Computed values

## K₅VO₅ (space group C2/c, monoclinic)
PBE+U results
lattice constant a: 6.880 Å
lattice constant b: 11.36 Å
lattice constant c: 10.85 Å
β of the conventional cell: 107.0 °